C12H6O4S2 [P21/c] by r2SCAN+rVV10 => electron occupation of the 2p subshell per carbon atom 2.5, carbon 2p band centre (filled states only, valence band top at zero) -5.75 eV, electron occupation of the 1s subshell per hydrogen atom 0.6, hydrogen 1s band centre (filled states only, valence band top at zero) -7.24 eV, electron occupation of the 2p subshell per oxygen atom 4.1, oxygen 2p band centre (filled states only, valence band top at zero) -6.09 eV
WGd6O12 [R-3] by r2SCAN => E(VB) − E(VB−1) in the spin channel of the valence-band maximum 0.00 eV
NiMnP [P21/m] by r2SCAN => electron occupation of the 3d subshell per manganese atom 5.6, manganese 3d band centre (filled states only, Fermi level at zero) -3.08 eV, electron occupation of the 3d subshell per nickel atom 8.9, nickel 3d band centre (filled states only, Fermi level at zero) -2.67 eV, electron occupation of the 3p subshell per phosphorus atom 4.0, phosphorus 3p band centre (filled states only, Fermi level at zero) -5.40 eV
Na2SrMgP2O8 [P21/c] by HSE06 => computed bandgap 7.11 eV
ZrP2S8 [P-4n2] by r2SCAN+rVV10 => formation energy per atom -0.67 eV atom⁻¹
NiCoSrAs2 [I-4m2] by r2SCAN => DOS at E_F 0.52 per eV per atom
La4BaTe5 [C2/m] by r2SCAN+rVV10 => σ_abs/V for a small spherical nanoparticle in water at λ = 400–700 nm 14 μm²/μm³, σ_abs/V for a small spherical nanoparticle in water at λ = 700–1350 nm 24 μm²/μm³
C10H14ClN5O4 [P21/m] by r2SCAN+rVV10 => mean atoms-in-molecules (AIM) basin volume for C 8.1 Å³, mean atoms-in-molecules (AIM) basin volume for H 4.3 Å³, mean atoms-in-molecules (AIM) basin volume for O 17.2 Å³, mean atoms-in-molecules (AIM) basin volume for N 12.7 Å³, mean atoms-in-molecules (AIM) basin volume for Cl 35.1 Å³
Ba4Sb2O9 [P63/m], 121Sb Mössbauer spectroscopy by r2SCAN => isomeric shift of Sb referred to InSb 7.39 mm/s, quadrupole coupling eQV_zz at the Sb site -3.69 mm/s, electric field gradient V_zz at Sb 8.41 ×10²¹ V/m², antimony electric field gradient (EFG) asymmetry parameter 0.00
SnGeS2 [Pmn21] by r2SCAN+rVV10 => computed bandgap 1.05 eV
Nb5Ti [Cmmm] by r2SCAN => intraband plasma frequency 6.22 eV, rms Fermi velocity ⟨v_F²⟩^(1/2) 4.02 ×10⁵ m/s, ρ_0λ product 5.53 ×10⁻¹⁶ Ω m², minimum plasma frequency 5.39 eV, largest principal value of ω_p 6.70 eV, resistivity–mean free path product along the best axis 4.66 ×10⁻¹⁶ Ω m²
IrCoFeV [Pmmm] by r2SCAN => shortest Fe–Co bond length 2.58 Å, shortest V–Ir bond length 2.58 Å
ScMg2PN4 [Pmn21] by r2SCAN => m_h* (∥ b) 2.5 m_0, m_h* (∥ a) 3.9 m_0, effective mass of holes in the c direction 5.0 m_0
PtPS [Pbcn] by r2SCAN+rVV10 => E above hull 12 meV atom⁻¹, cohesive energy 4.86 eV atom⁻¹, ρ 7.70 g/cm3, SOC-corrected formation energy -0.585 eV atom⁻¹
PtPd6Zr [P4/mmm] by r2SCAN => bare intraband plasma frequency ħω_p 4.08 eV, smallest principal Drude plasma energy ħω_p 3.70 eV, lowest plasmon excitation energy 8.73 eV, solar-weighted absorptance of an optically thick sample 38 %, luminous transmittance of a 10 nm thick film 14 %, spectral width of the indefinite-permittivity range 0.00 eV
BiInCoLa2 [P4/mmm] by r2SCAN+rVV10 (remark: metallic, and in good metals electrons carry most of the heat) => B/G 2.07, longitudinal sound velocity 3.60 km/s, transverse sound velocity 1.95 km/s, average elastic wave velocity v_m 2.18 km/s, Debye temperature 216 K, minimum lattice thermal conductivity κ_min 0.46 W/(m K)
V6SnSb [Pm-3] by r2SCAN => DOS at E_F 0.87 per eV per atom
Al8Fe4Y [I4/mmm] by r2SCAN => electron occupation of the 4d subshell per yttrium atom 2.4, yttrium 4d band centre (filled states only, Fermi level at zero) -2.55 eV, electron occupation of the 3d subshell per iron atom 6.9, iron 3d band centre (filled states only, Fermi level at zero) -2.28 eV, electron occupation of the 3p subshell per aluminum atom 2.3, aluminum 3p band centre (filled states only, Fermi level at zero) -3.82 eV
lanthanum monosulfide [P63/mmc] by HSE06 => computed bandgap 0.00 eV [lab value: LaS (Fm-3m): band gap 0 eV (a metal, no gap)]
VPuCsI6 [P312] by r2SCAN+U+rVV10 => average volume per atom 48.1 A^3/atom
SnU3Cs3S8 [R-3m] by r2SCAN+rVV10 => 6d-projected local density of states at the Fermi level per eV per uranium atom 0.16, 5f-projected local density of states at the Fermi level per eV per uranium atom 1.00, 5s-projected local density of states at the Fermi level per eV per tin atom 0.002, 5p-projected local density of states at the Fermi level per eV per tin atom 0.002, 3p-projected local density of states at the Fermi level per eV per sulfur atom 0.044
InYSe3 [R3m] by HSE06 => computed E_g^dir 1.49 eV, bandgap calculated with spin–orbit coupling (SOC) 1.34 eV, computed minimum vertical band gap in the presence of SOC 1.34 eV
K3LuP2 [Ibam] by r2SCAN+rVV10 => shortest Lu–P bond length 2.68 Å, shortest K–P bond length 3.22 Å
MnNi2Al5 [I4/mmm] by r2SCAN => magnitude of e²qQ/h at the Ni site 1.41 MHz, highest zero-field quadrupole resonance frequency of the Ni nuclei 0.705 MHz